DFT results

In₄TeSe₂S (P3m1, trigonal), neutral missing In atom (site 3 of 4), 32-atom supercell, referenced to the pure elements by MACE-MPA-0+D3(BJ) (machine-learned potential) -> formation energy E_f 2.41 eV
BaFe₂Al₉ (P6/mmm, hexagonal), neutral missing Al atom (10-fold site), 24-atom supercell, referenced to the pure elements by PBEsol -> formation energy E_f 2.16 eV
GaAlO₃ (R32, rhombohedral), neutral interstitial F, 40-atom supercell, referenced to the pure elements by LAK (remark: doubtful: it includes the strain energy of another functional's geometry) -> formation energy E_f 3.03 eV
Sb₂Te₃ (Immm, orthorhombic), neutral missing Te atom (site 1 of 4), 30-atom supercell, Te-rich conditions by PBEsol (remark: doubtful) -> formation energy E_f 0.59 eV
A15 Mo3Si (Pm-3n), neutral Si vacancy, 32-atom cell, Si-rich by r2SCAN -> formation energy E_f 3.57 eV
HfZrSe4 (I-4m2), neutral Hf vacancy, 30-atom cell, from the pure elements by PBEsol -> formation energy E_f 6.00 eV
InAlAs2 (Ima2), neutral Al-on-As antisite (next to 1 Al and 3 In), 32-atom cell, from the pure elements by PBEsol (remark: doubtful: it includes the strain energy of another functional's geometry) -> formation energy E_f 2.48 eV
HfZrO₄ (Pmmn, orthorhombic), neutral Zr on the Hf site, 48-atom supercell, referenced to the pure elements by MACE-MPA-0 (machine-learned potential) -> formation energy E_f 0.59 eV
Ti3Se2O4 (C2), neutral O vacancy (site 2 of 3), 27-atom cell, from the pure elements by SevenNet-0 (machine-learned potential) -> formation energy E_f 6.24 eV
Y2GeSiO7 (Cm), neutral O vacancy (site 4 of 5), 33-atom cell, from the pure elements by MACE-MPA-0+D3(BJ) (machine-learned potential) -> formation energy E_f 4.43 eV
Zn₂PI, neutral missing Zn atom (3-fold site) in a sheet, 36-atom supercell, referenced to the pure elements by PET-OMat-S (machine-learned potential) -> formation energy E_f 2.84 eV
Pd₅InAs (P4/mmm, tetragonal), neutral missing In atom, 28-atom supercell, referenced to the pure elements by PBEsol -> formation energy E_f 3.58 eV